First-principles data

DFT-PBEsol run on Σ43 (335)[1-10] symmetric tilt grain boundary in fcc Cu, loaded normal to the GB at 0 K, lateral dimensions fixed, 44-site bicrystal, minimum width 2.5 Å, GB spacing 12 Å, 450 eV cutoff, strain relative to the clean bicrystal length, tension positive (remark: the cell's two boundaries interact; not fully relaxed) finished: normal stress (at 18% strain) = 12.2 GPa
DFT-PBEsol run on (103)[010] symmetric tilt grain boundary in C11b MoSi2, loaded normal to the GB at 0 K, lateral dimensions fixed, 36-site bicrystal, minimum width 3.2 Å, GB spacing 12 Å, 450 eV cutoff, strain relative to the clean bicrystal length, tension positive finished: normal stress (at 14.25% strain) = 34.3 GPa
DFT-PBEsol run on [1-100] symmetric tilt grain boundary with (11-22) boundary plane in hcp Ru, loaded normal to the GB at 0 K, lateral dimensions fixed, 44-site bicrystal, minimum width 4.7 Å, GB spacing 13 Å, 450 eV cutoff, strain relative to the clean bicrystal length, tension positive finished: normal stress (at 13.5% strain) = 40.3 GPa, normal stress (at 15% strain) = 40.3 GPa, normal stress (at 18% strain) = 40.3 GPa
RPBE run on interstitially B-doped Σ3 (111)[1-10] symmetric tilt GB in bcc Mo, GB doped with 1 B per 0.17 nm², tension along z (GB normal) at 0 K, ε_xx = ε_yy = 0, 30-site bicrystal, min. width 4.5 Å, inter-GB distance 14 Å, ε_zz referred to the undoped bicrystal length, σ_zz > 0 for tension (remark: not fully relaxed) finished: normal stress (at 21% strain) = 17.6 GPa, normal stress (at 24% strain) = 17.6 GPa